formula; case; functional; remark; result
methylated amorphous SiO2 (a model of SiOCH), with 2.8 Si-CH3 and 1.4 OH per nm²; dicarbonyl(cyclopentadienyl)(ethyl)ruthenium adsorbed, 1.45 nm² cell, gas at 10 Pa; transition-state theory on HSE06-D3(BJ)//r2SCAN+rVV10; "not checked against measurements; one patch of a glass that a learned potential made; the slab may have a lower form"; log10 of the equilibrium fractional coverage by the intact molecule, ignoring reactions (250 °C) -7.1
clean (110) surface of tungsten; "MoO2Cl2 adsorbed on a full inhibitor layer of acetic acid (bound by AcOH → C2H3O2* + ½ H2; 7.4 per nm²), 1.48 nm² periodic slab, gas held at 10 Pa"; transition-state theory on r2SCAN+rVV10; "not checked against measurements; the adsorbed precursor is ionized, so this holds only at about one per cell; with estimated vibrations"; log10 of the equilibrium fractional coverage by the intact molecule, ignoring reactions (400 °C) -7.2
4H-SiC(0001) with 1 ML of H (one atop each surface Si); bis(ethylcyclopentadienyl)ruthenium adsorbed, 0.98 nm² periodic slab, gas held at 10 Pa; transition-state theory on r2SCAN+rVV10; "not checked against measurements; crowded by its periodic images; on the hexagonally stacked one of this polytype's two terraces"; log10 of the equilibrium fractional coverage by the intact molecule, ignoring reactions (250 °C) -7.8
clean (110) surface of molybdenum; "MoOCl4 adsorbed on a full inhibitor layer of acetic acid (bound by AcOH → C2H3O* + O* + ½ H2; 3.9 per nm²), less one molecule per cell,, 1.54 nm² periodic slab, gas held at 10 Pa"; transition-state theory on optB88-vdW//r2SCAN+rVV10; "not checked against measurements; with estimated vibrations"; log10 of the equilibrium fractional coverage by the intact molecule, ignoring reactions (400 °C) 0.0
hydroxylated monoclinic ZrO2(-111), with 4.5 bridging OH per nm²; "MoCl5 adsorbed on a full inhibitor layer of aniline (bound by aniline + OH* → C6H6N* + H2O; 2.3 per nm²), 1.33 nm² cell, gas at 10 Pa"; transition-state theory on rev-vdW-DF2//r2SCAN+rVV10; "not checked against measurements; with estimated vibrations"; log10 of the equilibrium fractional coverage by the intact molecule, ignoring reactions (400 °C) -2.5
amorphous HfO2 with 6.7 OH per nm²; butyltrihydroxysilane adsorbed, 1.19 nm² cell, gas at 10 Pa; transition-state theory on rev-vdW-DF2//r2SCAN+rVV10; "not checked against measurements; one patch of a glass that a learned potential made"; log10 of the equilibrium fractional coverage by the intact molecule, ignoring reactions (250 °C) -1.2
bare Cu(111); "HfCl4 adsorbed on a full inhibitor layer of benzotriazole (bound by benzotriazole → C6H4N3* + ½ H2; 4.7 per nm²), 1.48 nm² cell, gas at 10 Pa"; transition-state theory on rev-vdW-DF2//r2SCAN+rVV10; "not checked against measurements; with estimated vibrations"; log10 of the equilibrium fractional coverage by the intact molecule, ignoring reactions (250 °C) -10.7
bare Ru(0001); "tricarbonyl(trimethylenemethane)ruthenium adsorbed on a full inhibitor layer of C6H6 (bound by C6H6 → C6H6*; 2.5 per nm²), less one molecule per cell,, 1.57 nm² cell, gas at 10 Pa"; transition-state theory on rev-vdW-DF2//r2SCAN+rVV10; "not checked against measurements; with estimated vibrations"; log10 of the equilibrium fractional coverage by the intact molecule, ignoring reactions (250 °C) 0.0
amorphous Al₂O₃ with 7.2 OH per 100 Å² of surface; trichloro(propyl)silane adsorbed, 1.11 nm² periodic slab, gas held at 10 Pa; transition-state theory on optB88-vdW//r2SCAN+rVV10; "not checked against measurements; includes a surface proton's move; one patch of a glass that a learned potential made; the slab has a lower form"; log10 of the equilibrium fractional coverage by the intact molecule, ignoring reactions (250 °C) -7.0
bare TiN(100); "(1-ethyl-1,4-cyclohexadiene)(ethylbenzene)ruthenium adsorbed on a full inhibitor layer of acetic acid (bound by AcOH → C2H3O2* + ½ H2; 5.6 per nm²), 1.78 nm² cell, gas at 10 Pa"; transition-state theory on optB88-vdW//r2SCAN+rVV10; "not checked against measurements; its electronic state is in doubt; with estimated vibrations"; log10 of the equilibrium fractional coverage by the intact molecule, ignoring reactions (250 °C) -8.8
wurtzite CoO(0001) with 5.7 bridging OH per nm² (a model of native cobalt oxide); "MoCl5 adsorbed on a full inhibitor layer of aniline (bound by aniline + OH* → C6H6N* + H2O; 3.6 per nm²), less one molecule per cell,, 1.40 nm² periodic slab, gas held at 10 Pa"; transition-state theory on HSE06-D3(BJ)//r2SCAN+rVV10; "not checked against measurements; the reference layer relaxed to a lower form; with estimated vibrations"; log10 of the equilibrium fractional coverage by the intact molecule, ignoring reactions (400 °C) 0.0
NH₂- and H-passivated Si(100)-(2×1) with one of each on every dimer and the NH₂ groups lined up on a single side of the row; aniline adsorbed, 1.18 nm² periodic slab, gas held at 10 Pa; transition-state theory on rev-vdW-DF2//r2SCAN+rVV10; not checked against measurements; log10 of the equilibrium fractional coverage by the intact molecule, ignoring reactions (250 °C) -7.4
amorphous TiO₂ with 4.1 OH per 100 Å² of surface; "tetrakis(dimethylamido)hafnium adsorbed on a full inhibitor layer of trimethoxy(propyl)silane (bound by Si(nPr)(OMe)3 + H* → SiC5H13O2* + CH4O; 2.0 per nm²), less one molecule per cell,, 1.46 nm² periodic slab, gas held at 10 Pa"; transition-state theory on optB88-vdW//r2SCAN+rVV10; "not checked against measurements; one patch of a glass that a learned potential made; with estimated vibrations"; log10 of the equilibrium fractional coverage by the intact molecule, ignoring reactions (250 °C) -3.9
amorphous WO3 with 4.1 OH per nm² (a model of tungsten's native oxide); pyridine adsorbed, 1.46 nm² cell, gas at 10 Pa; transition-state theory on rev-vdW-DF2//r2SCAN+rVV10; "not checked against measurements; one patch of a glass that a learned potential made"; log10 of the equilibrium fractional coverage by the intact molecule, ignoring reactions (250 °C) -3.6
non-crystalline Si₃N₄ with 4.3 surface NH₂ and 4.3 surface NH per square nanometer; "bis(ethylcyclopentadienyl)ruthenium adsorbed on a full inhibitor layer of hexafluoroacetylacetone (enol) (bound by Hhfac + NH2* → C5HO2F6* + NH3; 1.7 per nm²), less one molecule per cell,, 1.16 nm² periodic slab, gas held at 10 Pa"; transition-state theory on r2SCAN+rVV10; "not checked against measurements; one patch of a glass that a learned potential made; the slab has a lower form; with estimated vibrations"; log10 of the equilibrium fractional coverage by the intact molecule, ignoring reactions (250 °C) -3.3
bare Si0.5Ge0.5(100), with buckled dimers (p(2×2)); SiHCl3 adsorbed, 1.22 nm² cell, gas at 10 Pa; transition-state theory on rev-vdW-DF2//r2SCAN+rVV10; "not checked against measurements; one random arrangement of the alloy"; log10 of the equilibrium fractional coverage by the intact molecule, ignoring reactions (250 °C) -8.9